Calculated properties

## amorphous InGaZnO4 surface with OH at an areal density of 6.9 nm⁻², surface O atom (bonded to Ga, and to Al of the adsorbate; accepting an H bond from O; 1.2 Å below the adsorbate-free surface's top heavy atom) beside the adsorbed product of the step O-H* + O-AlEt2* → (O)2AlEt* + C2H6 (earlier: AlEt3 monomer binds at O-H and loses Et as C2H6), coverage = 0.86/nm2
r2SCAN+rVV10 results
remark: one small patch, and a learned potential made the glass; the surface is metastable, as it has a lower form; the product may have lower forms
r(O-Ga): 1.84 Å
d(O–Al_ads): 1.78 Å
acceptor···H separation in the H bond accepted from O–H: 2.14 Å